DFT results

PBE gives orthorhombic Si7C (No. 38) (ε_biax = -2.4% in the (001) plane) an average volume per atom of 17.1 Å^3/atom.